yttrium silver nitride (Y3AgN) (Cmcm, #63) by r2SCAN → compression modulus 82 GPa
yttrium gallium carbide (Y3GaC3) (Pmma, #51) by r2SCAN+rVV10 → compression modulus 91 GPa
yttrium molybdenum oxide (Y2Mo4O15) (P21/c, #14) by r2SCAN → compression modulus 47 GPa
ordered Hf0.75Zr0.25N (P63/mmc, #194) by r2SCAN → compression modulus 272 GPa
Ruddlesden-Popper F7K3Zn2 by r2SCAN → compression modulus 63 GPa
palladium germanide (Pd4Ge) (P-1, #2) by PBEsol → compression modulus 186 GPa
barium boride (BaB6) (Pm-3m, #221) by r2SCAN → compression modulus 150 GPa
Ti-Cr-Al compound Ti3CrAl2 (Cmmm, #65) by r2SCAN → compression modulus 139 GPa
TiPdCu2 (Pmmn) by r2SCAN → compression modulus 167 GPa
IrP18Sb18Sc35 (P3m1, #156) by r2SCAN → compression modulus 87 GPa
barium iridium oxide (Ba4Ir2O9) (P321, #150) by r2SCAN → compression modulus 87 GPa
tin sulfide (SnS2) (I-42d, #122) by r2SCAN+rVV10 → compression modulus 19 GPa [experiment: SnS2 (P-3m1): bulk modulus 27.9 GPa]
indium gallium oxide (In2Ga4O9) (P-3c1, #165) by r2SCAN → compression modulus 211 GPa
Y-Ni-In-Sn compound Y2NiIn2Sn4 (Cmmm, #65) by r2SCAN+rVV10 → compression modulus 70 GPa
cadmium beryllium telluride (Cd4BeTe5) (I-4, #82) by r2SCAN+rVV10 → compression modulus 46 GPa
Zr3AlN (Cmcm) by r2SCAN → compression modulus 146 GPa
calcium magnesium vanadium oxide (Ca7MgV8O16) (C2/m, #12) by r2SCAN → compression modulus 153 GPa
FePt5Ga2 (Cmmm) by r2SCAN → compression modulus 221 GPa
LiBaSb (P4/nmm) by r2SCAN → compression modulus 32 GPa
Fe-Pt compound Fe3Pt7 (P4/mmm, #123) by r2SCAN → compression modulus 241 GPa
palladium mercury lead selenide (Pd3HgPbSe2) (R-3m, #166) by r2SCAN → compression modulus 70 GPa
thallium telluride (Tl5Te3) (I4/mcm, #140) by r2SCAN+rVV10 → compression modulus 32 GPa
AgMgInSe3 (I-42d) by r2SCAN+rVV10 → compression modulus 52 GPa
Ni-Cu compound NiCu5 (P-3m1, #164) by r2SCAN → compression modulus 174 GPa